Simulation summary

Rb2K2RhO4 (space group C2/m, no. 12) was studied in DFT (r2SCAN), where its density of states effective mass for electrons equals 11 m0, its effective conduction band density of states (300 K) equals 9.8e+20 per cm³, its CB1–CB2 separation within the CBM spin channel equals 0.01 eV, its effective mass (holes) equals 31 m0, its m*_DOS,h equals 13 m0 and its effective density of states in the valence band at 300 K equals 1.2e+21 per cm³.
Tl3IF2 (space group P2_1/m, no. 11) was studied in r²SCAN+rVV10, where its density of states effective mass for electrons equals 0.88 m0, its effective conduction band density of states (300 K) equals 2.1e+19 per cm³, its energy separation between the two lowest conduction bands equals 0.18 eV, its effective mass (holes) equals 0.84 m0, its m*_DOS,h equals 1.1 m0 and its effective density of states in the valence band at 300 K equals 2.9e+19 per cm³.
Within DFT (r2SCAN), SrThNb2O8 (space group I-4) is found to have a density of states effective mass for electrons of 6.8 m0, an effective conduction band density of states (300 K) of 4.4e+20 per cm³, an energy separation between the two lowest conduction bands of 0.18 eV, an effective mass (holes) of 3.4 m0, a m*_DOS,h of 8.5 m0 and an effective density of states in the valence band at 300 K of 6.2e+20 per cm³.
Within r²SCAN+U, Ruddlesden-Popper Ca2MnO4 (space group I4_1/acd, no. 142) is found to have a density of states effective mass for electrons of 1.6 m0, an effective conduction band density of states (300 K) of 5.1e+19 per cm³, a CB1–CB2 separation within the CBM spin channel of 0.00 eV, an effective mass (holes) of 2.7 m0, a m*_DOS,h of 4.4 m0 and an effective density of states in the valence band at 300 K of 2.4e+20 per cm³.
Cs2SnAs2S6 (space group P-3m1, no. 164) was studied in r²SCAN+rVV10, where its density of states effective mass for electrons equals 0.55 m0, its effective conduction band density of states (300 K) equals 1e+19 per cm³, its energy separation between the two lowest conduction bands equals 1.47 eV, its effective mass (holes) equals 0.89 m0, its m*_DOS,h equals 1.5 m0 and its effective density of states in the valence band at 300 K equals 4.4e+19 per cm³.
Within r²SCAN+rVV10, C15H7NO3 (space group P2_1, no. 4) is found to have a density of states effective mass for electrons of 4.5 m0, an effective conduction band density of states (300 K) of 2.4e+20 per cm³, an energy separation between the two lowest conduction bands of 0.00 eV, an effective mass (holes) of 6.3 m0, a m*_DOS,h of 9.6 m0 and an effective density of states in the valence band at 300 K of 7.4e+20 per cm³.
CrAsO4 (space group Cmmm) was studied in r²SCAN+U, where its density of states effective mass for electrons equals 0.67 m0, its effective conduction band density of states (300 K) equals 1.4e+19 per cm³, its CB1–CB2 separation within the CBM spin channel equals 1.45 eV, its effective mass (holes) equals 2.5 m0, its m*_DOS,h equals 2.3 m0 and its effective density of states in the valence band at 300 K equals 8.8e+19 per cm³.
Within r²SCAN+U, Rb2NaCoF6 (space group Immm) is found to have a density of states effective mass for electrons of 16 m0, an effective conduction band density of states (300 K) of 1.6e+21 per cm³, a CB1–CB2 separation within the CBM spin channel of 0.15 eV, an effective mass (holes) of 26 m0, a m*_DOS,h of 18 m0 and an effective density of states in the valence band at 300 K of 2e+21 per cm³.
Within r²SCAN+rVV10, LiTl2AgSe2 (space group Ibam, no. 72) is found to have a density of states effective mass for electrons of 0.44 m0, an effective conduction band density of states (300 K) of 7.4e+18 per cm³, an energy separation between the two lowest conduction bands of 1.08 eV, an effective mass (holes) of 0.67 m0, a m*_DOS,h of 2.3 m0 and an effective density of states in the valence band at 300 K of 8.7e+19 per cm³.
Within DFT (r2SCAN), CaBi2O4 (space group C2/m, no. 12) is found to have a density of states effective mass for electrons of 0.56 m0, an effective conduction band density of states (300 K) of 1e+19 per cm³, an energy separation between the two lowest conduction bands of 2.13 eV, an effective mass (holes) of 3.3 m0, a m*_DOS,h of 5.9 m0 and an effective density of states in the valence band at 300 K of 3.6e+20 per cm³.
Within r²SCAN+rVV10, HfSnS3 (space group Pnma, no. 62) is found to have a density of states effective mass for electrons of 2.0 m0, an effective conduction band density of states (300 K) of 7.2e+19 per cm³, an energy separation between the two lowest conduction bands of 0.00 eV, an effective mass (holes) of 0.75 m0, a m*_DOS,h of 1.1 m0 and an effective density of states in the valence band at 300 K of 3.1e+19 per cm³.
Within DFT (r2SCAN), Na2CePuS4 (space group P2/m) is found to have a density of states effective mass for electrons of 14 m0, an effective conduction band density of states (300 K) of 1.3e+21 per cm³, a CB1–CB2 separation within the CBM spin channel of 0.05 eV, a m*_DOS,h of 28 m0, an effective density of states in the valence band at 300 K of 3.7e+21 per cm³ and a VB1–VB2 splitting in the spin channel of the VBM of 0.61 eV.
Within DFT (r2SCAN), La2Zr2O5S2 (space group I4/mmm, no. 139) is found to have a density of states effective mass for electrons of 1.2 m0, an effective conduction band density of states (300 K) of 3.4e+19 per cm³, an energy separation between the two lowest conduction bands of 0.25 eV, an effective mass (holes) of 0.79 m0, a m*_DOS,h of 2.8 m0 and an effective density of states in the valence band at 300 K of 1.2e+20 per cm³.
Cs2HgB9Se9 (space group P-1, no. 2) was studied in DFT (r2SCAN), where its density of states effective mass for electrons equals 0.74 m0, its effective conduction band density of states (300 K) equals 1.6e+19 per cm³, its energy separation between the two lowest conduction bands equals 0.21 eV, its effective mass (holes) equals 3.1 m0, its m*_DOS,h equals 5.0 m0 and its effective density of states in the valence band at 300 K equals 2.8e+20 per cm³.
Within DFT (r2SCAN), Pu3NH5 (space group C2/c, no. 15) is found to have a density of states effective mass for electrons of 5.5 m0, an effective conduction band density of states (300 K) of 3.3e+20 per cm³, a CB1–CB2 separation within the CBM spin channel of 0.00 eV, an effective mass (holes) of 11 m0, a m*_DOS,h of 7.0 m0 and an effective density of states in the valence band at 300 K of 4.7e+20 per cm³.
Within r²SCAN+rVV10, CsIrTe2 (space group R3m, no. 160) is found to have a density of states effective mass for electrons of 1.2 m0, an effective conduction band density of states (300 K) of 3.4e+19 per cm³, an energy separation between the two lowest conduction bands of 0.68 eV, an effective mass (holes) of 1.2 m0, a m*_DOS,h of 5.5 m0 and an effective density of states in the valence band at 300 K of 3.3e+20 per cm³.